Relaxed structures from a DFT study of Be on Si's site at the 30° Shockley partial in Si (Fd-3m)

They can include metastable forms and reference structures, such as a clean host or a free molecule. Learned potentials proposed many of the starting structures, and made any amorphous part.

The defect in the dipole's cell (BeSi575, charge -2), relaxed in r2SCAN:
576
Lattice="20.5541 -18.8822 0.9265 19.5229 18.8822 -0.7957 0 0 15.3992" pbc="T T T"
Si 11.99 9.033 -0.318
Si 27.568 9.82 -0.267
Si 16.501 5.888 -0.151
Si 25.388 6.664 -0.179
Si 25.363 9.013 -0.186
Si 14.231 9.815 -0.202
Si 14.252 12.183 -0.183
Si 16.554 3.531 -0.085
Si 23.237 3.523 -0.075
Si 23.177 5.876 -0.126
Si 18.728 6.666 -0.123
Si 18.706 9.024 -0.139
Si 20.931 9.805 -0.135
Si 20.938 12.162 -0.106
Si 23.158 12.948 -0.132
Si 16.496 12.956 -0.117
Si 23.192 15.304 -0.066
Si 21.027 2.739 -0.046
Si 16.553 15.316 -0.045
Si 18.797 16.106 -0.018
Si 12.381 -0.412 0.14
Si 18.923 -0.397 0.082
Si 14.553 0.388 0.068
Si 21.129 0.384 0.059
Si 25.771 -2.733 0.244
Si 12.423 -2.78 0.265
Si 28.09 -6.653 0.401
Si 10.288 -6.037 0.434
Si 10.285 -3.729 0.435
Si 30.302 -3.441 0.414
Si 30.324 -5.824 0.512
Si 8.048 -6.731 0.554
Si 5.877 -2.774 0.67
Si 32.575 -2.72 0.825
Si 5.951 -0.393 0.848
Si 3.787 0.409 0.939
Si 39.544 -0.407 1.064
Si 37.351 0.395 1.111
Si 4.062 2.764 1.162
Si 6.331 3.531 1.243
Si 32.799 -0.375 1.268
Si 6.376 5.896 1.319
Si 33.104 3.599 1.426
Si 33.127 5.939 1.474
Si 8.625 6.651 1.519
Si 30.893 2.863 1.634
Si 28.7 6.707 1.6
Si 28.688 9.046 1.628
Si 10.876 9.843 1.583
Si 9.186 -0.625 1.716
Si 10.95 2.694 1.681
Si 13.136 5.881 1.681
Si 26.504 5.888 1.738
Si 15.355 9.032 1.736
Si 24.255 9.796 1.749
Si 13.175 3.517 1.762
Si 26.558 3.536 1.773
Si 19.845 5.879 1.811
Si 15.368 6.669 1.759
Si 22.064 6.661 1.799
Si 22.038 9.014 1.787
Si 17.589 9.811 1.783
Si 24.253 12.146 1.774
Si 17.603 12.171 1.811
Si 19.834 12.953 1.828
Si 28.788 -0.367 1.907
Si 24.488 0.383 1.929
Si 17.684 2.743 1.863
Si 24.359 2.739 1.853
Si 19.902 3.524 1.867
Si 19.884 15.311 1.899
Si 22.111 16.107 1.882
Si 15.6 -0.401 2.042
Si 22.281 -0.398 1.98
Si 11.246 0.367 2.037
Si 17.806 0.39 2.003
Si 17.958 -16.118 2.091
Si 20.184 -15.321 2.076
Si 20.237 -12.963 2.148
Si 20.185 -3.534 2.114
Si 15.728 -2.755 2.128
Si 22.402 -2.752 2.117
Si 15.816 -12.162 2.201
Si 22.467 -12.177 2.167
Si 15.82 -9.813 2.227
Si 22.487 -9.817 2.196
Si 18.036 -9.027 2.191
Si 24.72 -9.035 2.244
Si 18.018 -6.674 2.179
Si 24.713 -6.672 2.222
Si 13.57 -5.908 2.242
Si 20.235 -5.889 2.17
Si 13.529 -3.554 2.192
Si 26.909 -3.516 2.215
Si 11.386 -9.07 2.346
Si 26.944 -5.88 2.301
Si 9.17 -2.885 2.327
Si 29.133 -2.688 2.292
Si 30.861 0.603 2.253
Si 29.2 -9.848 2.403
Si 11.375 -6.731 2.37
Si 31.446 -6.659 2.464
Si 6.942 -5.959 2.498
Si 6.961 -3.62 2.545
Si 33.695 -5.901 2.661
Si 33.733 -3.534 2.729
Si 7.256 0.365 2.696
Si 36.004 -2.773 2.814
Si 2.714 -0.406 2.857
Si 0.523 0.398 2.908
Si 36.278 -0.417 3.031
Si 34.109 0.379 3.115
Si 7.477 2.707 3.15
Si 34.19 2.76 3.302
Si 32.024 6.71 3.42
Si 9.748 3.434 3.537
Si 29.79 3.707 3.533
Si 9.752 5.826 3.478
Si 29.784 6.016 3.539
Si 11.991 9.03 3.536
Si 11.989 6.65 3.58
Si 27.582 9.806 3.581
Si 14.319 2.735 3.729
Si 27.649 2.76 3.709
Si 16.495 5.884 3.7
Si 23.184 5.879 3.723
Si 18.723 6.665 3.727
Si 25.395 6.672 3.67
Si 18.706 9.023 3.71
Si 25.367 9.021 3.665
Si 14.23 9.817 3.651
Si 20.931 9.806 3.714
Si 14.248 12.187 3.674
Si 20.943 12.164 3.741
Si 16.492 12.956 3.74
Si 23.167 12.95 3.715
Si 27.705 0.39 3.836
Si 21.031 2.741 3.802
Si 16.546 3.525 3.767
Si 23.241 3.524 3.773
Si 16.541 15.317 3.815
Si 23.214 15.308 3.778
Si 18.783 16.106 3.838
Si 18.959 -0.395 3.921
Si 25.526 -0.394 3.914
Si 14.44 0.385 3.948
Si 21.164 0.387 3.9
Si 21.272 -16.116 3.994
Si 16.875 -15.319 4.04
Si 23.515 -15.321 4.02
Si 19.06 -2.75 4.028
Si 12.227 -0.43 4.046
Si 16.913 -12.962 4.107
Si 23.574 -12.961 4.095
Si 19.133 -12.174 4.083
Si 19.145 -9.816 4.113
Si 21.369 -9.032 4.118
Si 21.353 -6.675 4.104
Si 16.903 -5.893 4.105
Si 23.579 -5.894 4.132
Si 16.852 -3.54 4.053
Si 23.531 -3.537 4.067
Si 12.416 -2.776 4.123
Si 25.752 -2.742 4.106
Si 25.817 -12.184 4.161
Si 12.507 -9.84 4.242
Si 25.844 -9.816 4.183
Si 14.711 -9.032 4.162
Si 14.693 -6.683 4.155
Si 28.084 -9.034 4.301
Si 28.092 -6.653 4.253
Si 10.245 -5.918 4.291
Si 10.226 -3.556 4.299
Si 30.334 -3.444 4.285
Si 8.045 -6.73 4.405
Si 30.332 -5.833 4.352
Si 5.918 -2.793 4.512
Si 6.132 -0.43 4.635
Si 32.622 -2.734 4.657
Si 3.925 0.392 4.742
Si 30.924 0.607 4.708
Si 32.979 -0.401 5.021
Si 39.488 -0.407 4.953
Si 37.293 0.394 5.015
Si 4.082 2.756 5.001
Si 6.345 3.521 5.076
Si 6.385 5.89 5.16
Si 33.128 3.606 5.251
Si 33.136 5.944 5.322
Si 30.926 2.859 5.368
Si 8.631 6.65 5.364
Si 10.875 9.848 5.432
Si 10.923 2.68 5.546
Si 13.128 5.868 5.535
Si 28.697 6.716 5.504
Si 28.686 9.053 5.503
Si 13.16 3.5 5.617
Si 26.548 3.54 5.638
Si 26.499 5.893 5.593
Si 15.362 6.661 5.609
Si 22.065 6.661 5.646
Si 15.354 9.025 5.585
Si 22.037 9.014 5.635
Si 17.589 9.805 5.632
Si 24.253 9.798 5.599
Si 24.248 12.145 5.629
Si 28.979 -0.353 5.701
Si 17.687 2.745 5.71
Si 24.348 2.743 5.711
Si 19.904 3.526 5.715
Si 19.846 5.881 5.658
Si 17.608 12.166 5.659
Si 19.839 12.952 5.675
Si 19.892 15.31 5.742
Si 22.121 16.107 5.722
Si 15.633 -0.401 5.847
Si 17.829 0.391 5.825
Si 24.45 0.388 5.839
Si 20.177 -15.319 5.933
Si 22.252 -0.4 5.858
Si 17.948 -16.118 5.951
Si 20.233 -12.961 6.002
Si 15.822 -12.159 6.047
Si 22.463 -12.172 6.02
Si 22.488 -9.812 6.047
Si 18.037 -9.026 6.043
Si 18.016 -6.673 6.033
Si 20.233 -5.89 6.023
Si 13.536 -3.558 6.041
Si 20.181 -3.535 5.967
Si 15.733 -2.755 5.97
Si 22.397 -2.753 5.975
Si 11.09 0.348 5.987
Si 15.822 -9.809 6.078
Si 24.721 -9.029 6.097
Si 24.718 -6.665 6.074
Si 13.576 -5.91 6.084
Si 26.92 -3.503 6.07
Si 29.159 -2.685 6.144
Si 11.387 -9.072 6.172
Si 11.379 -6.735 6.171
Si 26.953 -5.872 6.151
Si 29.201 -9.848 6.253
Si 31.44 -6.65 6.322
Si 9.144 -2.875 6.305
Si 6.936 -5.961 6.353
Si 6.943 -3.624 6.424
Si 33.688 -5.894 6.52
Si 33.722 -3.525 6.604
Si 35.988 -2.765 6.676
Si 2.778 -0.405 6.653
Si 0.586 0.398 6.716
Si 7.091 0.394 6.65
Si 36.148 -0.399 6.928
Si 9.141 -0.622 6.961
Si 33.939 0.416 7.039
Si 7.447 2.725 7.021
Si 34.152 2.779 7.165
Si 9.745 5.832 7.332
Si 32.027 6.711 7.27
Si 9.732 3.443 7.393
Si 29.853 3.537 7.381
Si 29.828 5.898 7.384
Si 11.985 6.651 7.429
Si 11.991 9.031 7.383
Si 27.568 9.821 7.434
Si 16.501 5.888 7.55
Si 25.386 6.668 7.524
Si 25.362 9.017 7.513
Si 14.232 9.813 7.498
Si 14.254 12.181 7.521
Si 14.333 2.736 7.576
Si 27.66 2.76 7.56
Si 16.553 3.532 7.616
Si 23.234 3.525 7.631
Si 23.175 5.879 7.575
Si 18.727 6.667 7.577
Si 18.706 9.024 7.562
Si 20.931 9.805 7.565
Si 20.937 12.163 7.594
Si 23.158 12.949 7.568
Si 16.498 12.955 7.583
Si 23.192 15.305 7.634
Si 25.644 -0.388 7.739
Si 27.863 0.414 7.653
Si 21.024 2.739 7.654
Si 16.554 15.315 7.658
Si 18.798 16.107 7.681
Si 21.286 -16.115 7.837
Si 12.381 -0.412 7.84
Si 18.918 -0.397 7.781
Si 14.553 0.388 7.768
Si 21.122 0.384 7.764
Si 16.855 -15.321 7.897
Si 23.527 -15.323 7.86
Si 23.581 -12.962 7.938
Si 19.128 -12.175 7.935
Si 16.845 -3.537 7.905
Si 23.541 -3.528 7.918
Si 19.054 -2.751 7.882
Si 16.906 -12.963 7.961
Si 25.823 -12.189 8.006
Si 19.146 -9.816 7.964
Si 25.846 -9.819 8.032
Si 14.706 -9.035 8.014
Si 21.37 -9.03 7.97
Si 14.683 -6.685 8.008
Si 21.359 -6.671 7.954
Si 16.894 -5.892 7.957
Si 23.586 -5.887 7.984
Si 12.423 -2.78 7.965
Si 25.768 -2.739 7.964
Si 12.493 -9.825 8.093
Si 28.089 -6.651 8.109
Si 10.288 -6.037 8.134
Si 10.285 -3.729 8.135
Si 28.085 -9.033 8.151
Si 30.324 -5.824 8.211
Si 30.319 -3.43 8.164
Si 8.048 -6.73 8.254
Si 5.877 -2.774 8.37
Si 32.595 -2.71 8.531
Si 5.95 -0.393 8.548
Si 3.786 0.409 8.639
Si 39.553 -0.407 8.76
Si 37.363 0.395 8.811
Si 4.062 2.764 8.861
Si 6.331 3.532 8.942
Si 32.811 -0.366 8.978
Si 6.376 5.897 9.019
Si 33.106 3.602 9.133
Si 33.13 5.94 9.177
Si 8.626 6.652 9.218
Si 28.701 6.71 9.309
Si 28.688 9.048 9.329
Si 10.876 9.846 9.279
Si 9.185 -0.625 9.416
Si 10.95 2.694 9.381
Si 30.901 2.859 9.353
Si 13.136 5.881 9.381
Si 26.505 5.889 9.435
Si 15.355 9.032 9.437
Si 24.255 9.797 9.45
Si 13.175 3.517 9.462
Si 26.56 3.538 9.499
Si 19.845 5.879 9.511
Si 15.368 6.67 9.459
Si 22.064 6.661 9.501
Si 22.039 9.014 9.487
Si 17.589 9.811 9.483
Si 24.253 12.146 9.474
Si 17.603 12.171 9.512
Si 19.834 12.954 9.528
Si 17.684 2.743 9.563
Si 24.36 2.739 9.553
Si 19.903 3.524 9.569
Si 19.883 15.312 9.6
Si 22.11 16.107 9.583
Si 15.6 -0.4 9.742
Si 22.285 -0.396 9.677
Si 28.811 -0.351 9.679
Si 11.246 0.367 9.737
Si 17.806 0.39 9.705
Si 24.493 0.384 9.657
Si 17.96 -16.117 9.793
Si 20.185 -15.32 9.776
Si 20.238 -12.962 9.849
Si 20.188 -3.532 9.815
Si 15.728 -2.755 9.829
Si 22.407 -2.749 9.826
Si 15.818 -12.16 9.902
Si 22.468 -12.176 9.866
Si 15.822 -9.811 9.928
Si 22.489 -9.816 9.897
Si 18.037 -9.026 9.891
Si 24.721 -9.033 9.945
Si 18.019 -6.673 9.879
Si 24.715 -6.67 9.926
Si 13.571 -5.907 9.942
Si 20.236 -5.887 9.871
Si 13.529 -3.554 9.892
Si 26.913 -3.509 9.935
Si 11.387 -9.069 10.047
Si 26.945 -5.875 10.008
Si 9.17 -2.885 10.027
Si 29.134 -2.678 10.028
Si 30.891 0.608 9.993
Si 29.2 -9.847 10.105
Si 11.376 -6.731 10.069
Si 31.445 -6.654 10.171
Si 6.942 -5.959 10.199
Si 6.961 -3.619 10.245
Si 33.694 -5.897 10.361
Si 33.733 -3.532 10.444
Si 7.255 0.366 10.396
Si 36.004 -2.771 10.515
Si 2.713 -0.406 10.558
Si 0.522 0.398 10.609
Si 36.29 -0.417 10.726
Si 34.128 0.379 10.823
Si 7.476 2.707 10.85
Si 34.191 2.758 11.009
Si 32.024 6.71 11.123
Si 9.747 3.435 11.236
Si 29.786 3.698 11.247
Si 9.752 5.827 11.178
Si 29.787 6.007 11.242
Si 11.99 9.034 11.234
Si 11.988 6.652 11.279
Si 27.583 9.805 11.283
Si 14.32 2.736 11.429
Si 27.655 2.725 11.411
Si 16.496 5.884 11.4
Si 23.187 5.876 11.422
Si 18.723 6.665 11.427
Si 25.398 6.668 11.372
Si 18.706 9.023 11.41
Si 25.369 9.018 11.363
Si 14.229 9.819 11.35
Si 20.931 9.806 11.415
Si 14.246 12.189 11.375
Si 20.943 12.164 11.441
Si 23.167 12.95 11.415
Si 16.49 12.958 11.44
Si 21.036 2.74 11.502
Si 16.547 3.525 11.468
Si 23.246 3.522 11.478
Si 16.54 15.318 11.516
Si 23.213 15.308 11.478
Si 18.782 16.107 11.538
Si 18.965 -0.394 11.62
Si 25.588 -0.37 11.614
Si 14.441 0.385 11.649
Si 21.171 0.386 11.602
Si 21.272 -16.116 11.694
Si 16.873 -15.317 11.741
Si 23.514 -15.321 11.72
Si 19.062 -2.749 11.729
Si 12.228 -0.429 11.747
Si 27.791 0.376 11.664
Si 16.915 -12.961 11.808
Si 23.575 -12.961 11.794
Si 19.134 -12.172 11.783
Si 19.147 -9.815 11.813
Si 21.37 -9.029 11.818
Si 21.358 -6.671 11.804
Si 16.904 -5.892 11.805
Si 23.583 -5.887 11.835
Si 16.854 -3.539 11.753
Si 23.551 -3.527 11.771
Si 12.416 -2.776 11.823
Si 25.77 -2.723 11.83
Si 25.817 -12.183 11.861
Si 12.508 -9.841 11.942
Si 25.845 -9.815 11.884
Si 14.712 -9.031 11.863
Si 14.695 -6.682 11.855
Si 28.084 -9.029 12.001
Si 28.096 -6.648 11.96
Si 10.245 -5.918 11.991
Si 10.226 -3.556 11.999
Si 30.315 -3.427 12.039
Si 8.046 -6.73 12.106
Si 30.332 -5.814 12.051
Si 5.917 -2.793 12.212
Si 6.13 -0.43 12.335
Si 32.612 -2.714 12.357
Si 3.922 0.392 12.443
Si 30.833 0.533 12.448
Si 32.949 -0.374 12.697
Si 39.486 -0.406 12.655
Si 37.291 0.393 12.717
Si 4.081 2.756 12.701
Si 6.344 3.522 12.776
Si 6.385 5.89 12.86
Si 33.111 3.603 12.95
Si 33.137 5.939 13.021
Si 30.931 2.803 13.054
Si 8.63 6.651 13.063
Si 10.874 9.852 13.13
Si 10.923 2.681 13.245
Si 13.127 5.87 13.234
Si 28.697 6.711 13.204
Si 28.688 9.048 13.203
Si 13.159 3.502 13.316
Si 26.563 3.529 13.34
Si 26.502 5.881 13.293
Si 15.362 6.662 13.309
Si 22.066 6.66 13.346
Si 15.353 9.026 13.285
Si 22.038 9.013 13.335
Si 17.588 9.806 13.332
Si 24.254 9.794 13.298
Si 24.249 12.143 13.328
Be 29.006 -0.365 13.409
Si 17.689 2.745 13.409
Si 24.361 2.736 13.41
Si 19.906 3.525 13.415
Si 19.848 5.88 13.357
Si 17.607 12.166 13.358
Si 19.838 12.952 13.374
Si 19.891 15.31 13.442
Si 22.12 16.107 13.422
Si 15.636 -0.401 13.547
Si 17.832 0.391 13.525
Si 24.472 0.381 13.535
Si 20.175 -15.321 13.633
Si 22.27 -0.397 13.556
Si 17.947 -16.119 13.651
Si 20.232 -12.963 13.701
Si 15.821 -12.157 13.746
Si 22.462 -12.174 13.719
Si 22.487 -9.815 13.747
Si 18.038 -9.025 13.743
Si 18.018 -6.672 13.733
Si 20.234 -5.888 13.722
Si 13.536 -3.558 13.74
Si 20.185 -3.533 13.666
Si 15.733 -2.755 13.67
Si 22.402 -2.751 13.673
Si 11.09 0.348 13.687
Si 15.824 -9.809 13.778
Si 24.719 -9.03 13.796
Si 24.722 -6.668 13.772
Si 13.576 -5.911 13.784
Si 26.948 -5.859 13.85
Si 26.972 -3.494 13.776
Si 11.387 -9.073 13.871
Si 11.379 -6.736 13.871
Si 29.158 -2.556 13.859
Si 29.201 -9.847 13.952
Si 31.437 -6.647 14.018
Si 9.143 -2.875 14.005
Si 6.936 -5.962 14.053
Si 6.943 -3.624 14.123
Si 33.683 -5.887 14.219
Si 33.717 -3.517 14.296
Si 7.091 0.394 14.35
Si 35.982 -2.763 14.375
Si 2.775 -0.405 14.355
Si 0.582 0.397 14.419
Si 36.134 -0.398 14.626
Si 9.141 -0.622 14.66
Si 33.921 0.415 14.719
Si 7.447 2.725 14.72
Si 34.148 2.777 14.857
Si 9.745 5.833 15.031
Si 32.022 6.706 14.966
Si 9.732 3.444 15.092
Si 29.837 3.515 15.051
Si 29.827 5.878 15.08
Si 11.984 6.653 15.129
Si 27.911 0.356 15.215
Si 14.333 2.736 15.275
Si 27.655 2.706 15.259
Si 25.683 -0.376 15.439
Si 21.285 -16.116 15.536
Si 16.851 -15.323 15.595
Si 23.526 -15.323 15.56
Si 23.58 -12.963 15.638
Si 19.126 -12.176 15.634
Si 16.845 -3.538 15.604
Si 23.548 -3.528 15.614
Si 19.054 -2.751 15.579
Si 16.904 -12.964 15.659
Si 25.822 -12.19 15.705
Si 19.146 -9.818 15.663
Si 25.846 -9.821 15.73
Si 14.705 -9.037 15.712
Si 21.369 -9.031 15.668
Si 14.683 -6.687 15.707
Si 21.36 -6.672 15.653
Si 16.894 -5.892 15.656
Si 23.585 -5.888 15.679
Si 12.492 -9.829 15.792
Si 28.083 -9.033 15.849
